zincblende GaP in F-43m, Hf-on-Ga substitution, charge -1, spin 1, about C3v symmetry, nucleus: P with 4 Ga at 2.35 to 2.36 Å, 5.98 Å from the atom with the most spin, mean of 6 alike
functional: PBEsol on HSE06 geometries
remark: the isotropic part lacks core polarization; in a test radical the isotropic part was over 25% off the all-electron value
isotropic ³¹P hyperfine coupling constant: 14.0 MHz
³¹P dipolar HFC A_dip (A∥ = A_iso + 2A_dip): 0.79 MHz